Calculated properties

| Compound | Symmetry | Case | Theory | Result | measured |
|---|---|---|---|---|---|
| Rb2SnTeO6 | R3 | - | hybrid DFT (HSE06) | computed minimum direct band gap 4.365 eV | - |
| KZnSO4F | C2/c | - | DFT (PBEsol) | computed minimum direct band gap 4.157 eV | - |
| orthorhombic RuGa₂ | Fddd | -1% biaxial strain in the (100) plane | r2SCAN-L | computed minimum direct band gap 1.105 eV | - |
| orthorhombic Mg₃SSeTe | Imm2 | - | r2SCAN0 | computed minimum direct band gap 3.941 eV | - |
| cristobalite-type AlPO₄ | I-4 | +1.5% uniaxial strain along [100] | GLLB-SC | computed minimum direct band gap 10.34 eV | - |
| monoclinic Cs₂Al₂P₂S | C2/m | +2% biaxial strain in the (001) plane | TASK | computed minimum direct band gap 3.214 eV | - |
| rhombohedral Sc₂PbTiO₆ | R3 | +3.6% biaxial strain in the (0001) plane | hybrid DFT (HSE06) | computed minimum direct band gap 3.867 eV | - |
| rhombohedral MgCdZnS₃ | R3m | - | LMBJ | computed minimum direct band gap 3.272 eV | - |
| trigonal In₅GaSe₃S₃ | P3m1 | +2.25% biaxial strain in the (0001) plane, other dimensions held | HSE06+D3(BJ) | computed minimum direct band gap 1.005 eV; E_strain 8.859 meV atom⁻¹; ⟨σ_∥⟩ (tension positive) 2.322 GPa | - |
| tetragonal Ru₂Ge₃ | P-4c2 | at 6 GPa | MN12-SX | computed minimum direct band gap 1.242 eV | Ru2Ge3 (high-temperature, P-4c2) at ambient pressure: band gap = 0.34 eV (thermal gap) |
| rhombohedral SiSbSe₃ | R-3 | - | HISS+SOC | computed minimum direct band gap 0.890 eV | - |
| monoclinic Ba₂CN₂BrI | Cm | at 6 GPa | hybrid DFT (HSE06) | computed minimum direct band gap 5.010 eV | - |